{"compound": "Ba3SeTe2", "space_group": "P-3m1", "method": "PBEsol", "calculated density [g/cm^3]": 5.234, "nearest-neighbor distance averaged over all atoms [Å]": 3.383, "cell parameter a [Å]": 4.809, "cell length c [Å]": 11.82, "mean distance between the barium site and the 6 closest atoms [Å]": 3.405}
{"compound": "B2 nickel monoaluminide", "space_group": "Pm-3m", "method": "PBEsol", "calculated density [g/cm^3]": 6.066, "nearest-neighbor distance averaged over all atoms [Å]": 2.479, "cell parameter a [Å]": 2.862, "mean distance between the nickel site and the 8 closest atoms [Å]": 2.479, "measured": "density 5850 kg/m³, a = 2.86 Å (CsCl type)"}
{"compound": "HfTi3P4", "space_group": "Pm-3m", "method": "r2SCAN", "calculated density [g/cm^3]": 5.710, "nearest-neighbor distance averaged over all atoms [Å]": 2.531, "cell parameter a [Å]": 5.062, "mean distance between the titanium site and the 6 closest atoms [Å]": 2.531}
{"compound": "Cd2ZnTe3", "space_group": "P3m1", "method": "r2SCAN", "calculated density [g/cm^3]": 5.649, "nearest-neighbor distance averaged over all atoms [Å]": 2.743, "cell parameter a [Å]": 4.525, "cell length c [Å]": 11.16, "mean distance between the tellurium site and the 4 closest atoms [Å]": 2.779}